Calculated properties

## AsCrO$_6$Sr in #149, absolute temperature 600 K
r2SCAN+U results
third-order anharmonic force in classically sampled thermal configurations as a percent of the harmonic force: 19
Γ$_{4ph}$ as a percentage of Γ$_{total}$ for heat-carrying phonons: 8
tunnelling contribution as a percentage of thermal conductivity: 24

## O$_6$Ta$_2$Zn in #136, hole-type charge carriers
r2SCAN with spin–orbit coupling results
maximum PF/τ at 300 K with a Seebeck coefficient of at least 100 μV/K in magnitude: 6.2 ×10¹⁰ W/(m K² s)

## Cu$_3$NbS$_2$Se$_2$ in #35, CB electrons
HSE06 with spin–orbit coupling results
thermopower S with 1e+18 carriers/cm³ at 300 K: -603 μV/K
thermopower S with 1e+19 carriers/cm³ at 300 K: -406 μV/K
thermopower S with 1e+20 carriers/cm³ at 300 K: -217 μV/K
thermopower S with 1e+21 carriers/cm³ at 300 K: -73 μV/K

## Ba$_2$O$_6$PtZr in #225, hole-type charge carriers
HSE06 with spin–orbit coupling results
thermopower S with 1e+18 carriers/cm³ at 300 K: 695 μV/K
thermopower S with 1e+19 carriers/cm³ at 300 K: 497 μV/K
thermopower S with 1e+20 carriers/cm³ at 300 K: 301 μV/K
thermopower S with 1e+21 carriers/cm³ at 300 K: 128 μV/K

## AgAlSe$_4$Sn in #82, absolute temperature 300 K
r2SCAN+rVV10 results
a-axis lattice thermal conductivity of a single 100 nm grain: 1.1 W m⁻¹ K⁻¹
b-axis lattice thermal conductivity of a single 100 nm grain: 1.1 W m⁻¹ K⁻¹
intragrain lattice thermal conductivity along c for a grain size of 100 nm: 1.4 W m⁻¹ K⁻¹

## La2ZnIrO6 in P21/c
DFT (r2SCAN) results
avg. on-site spring constant k of La: 158 N/m
avg. on-site spring constant k of Zn: 134 N/m
avg. on-site spring constant k of Ir: 571 N/m
avg. on-site spring constant k of O: 158 N/m

## andalusite (Al$_2$O$_5$Si), CB electrons
r2SCAN with spin–orbit coupling results
thermopower S with 1e+18 carriers/cm³ at 900 K: -539 μV/K
thermopower S with 1e+19 carriers/cm³ at 900 K: -342 μV/K
thermopower S with 1e+20 carriers/cm³ at 900 K: -160 μV/K

## LaO$_{16}$V$_4$Y$_3$ in #21
DFT (r2SCAN) results
remark: signs depend on the cell's orientation
optical-phonon contribution to the Pockels tensor element r$_{41}$: -0.21 pm/V
optical-phonon contribution to the Pockels tensor element r$_{52}$: -0.13 pm/V
optical-phonon contribution to the Pockels tensor element r$_{63}$: -0.12 pm/V

## CuO$_6$Se$_2$Sr in #15, absolute temperature 300 K
DFT (r2SCAN) results
third-order anharmonic force in classically sampled thermal configurations as a percent of the harmonic force: 17
Γ$_{4ph}$ as a percentage of Γ$_{total}$ for heat-carrying phonons: 11
tunnelling contribution as a percentage of thermal conductivity: 10

## Mg$_2$MoN$_4$Zn in #121, absolute temperature 600 K
DFT (r2SCAN) results
a-axis lattice thermal conductivity of a single 100 nm grain: 8.2 W m⁻¹ K⁻¹
b-axis lattice thermal conductivity of a single 100 nm grain: 8.2 W m⁻¹ K⁻¹
intragrain lattice thermal conductivity along c for a grain size of 100 nm: 5.7 W m⁻¹ K⁻¹

## ZrGa2 in Cmmm
DFT (r2SCAN) results
percentage change in lattice constant a for a volume change of 1%: 0.31
per cent change in b-axis length for a unit-cell volume change of 1 per cent: 0.38
linear strain along c (%) per 1% increase in volume: 0.31

## Zr7P4 in C2/m
DFT (PBEsol) results
λ$_e$-ph: 0.38
relative contribution of the three lowest phonon branches to λ: 15 %
T$_c$: 0.22 K
T$_c$ (anisotropic): 0.24 K
critical temperature T$_c$ estimated with McMillan's equation: 0.27 K
Allen–Dynes T$_c$: 0.27 K

## Ho$_2$NiSn$_6$ in #65
DFT (r2SCAN) results
unscreened plasma energy ħω_pl: 4.6 eV
root-mean-square Fermi velocity: 0.79 ×10⁶ m/s
ω$_{log}$: 12 meV
root-mean-square phonon energy ħω_2 weighted by electron–phonon coupling: 14 meV
Eliashberg function moment 2∫ω α²F(ω) dω: 58 meV²
λ-weighted median phonon energy: 13 meV

## CuLaO$_8$W$_2$ in #2, hole-type charge carriers
HSE06 with spin–orbit coupling results
thermopower S with 1e+18 carriers/cm³ at 300 K: 671 μV/K
thermopower S with 1e+19 carriers/cm³ at 300 K: 473 μV/K
thermopower S with 1e+20 carriers/cm³ at 300 K: 279 μV/K
thermopower S with 1e+21 carriers/cm³ at 300 K: 103 μV/K

## weberite-type La$_3$O$_7$Ta, O 1s core electrons, reference: IrO2, in space group 136
DFT (r2SCAN) results
E$_B$ measured from E$_{VBM}$: 527.62 eV
core-level shift: -2.38 eV
core-level binding energy shift due to initial-state effects: -3.72 eV
final-state screening contribution to the chemical shift: 1.34 eV

## MoO$_7$SeZn$_2$ in #4, CB electrons
HSE06 with spin–orbit coupling results
thermopower S with 1e+18 carriers/cm³ at 900 K: -803 μV/K
thermopower S with 1e+19 carriers/cm³ at 900 K: -605 μV/K
thermopower S with 1e+20 carriers/cm³ at 900 K: -406 μV/K
thermopower S with 1e+21 carriers/cm³ at 900 K: -208 μV/K